SiGe (Pmma), -2.4% uniaxial strain along [001]
functional: DFT-PBE
cell volume per atom: 21.9 Å³/atom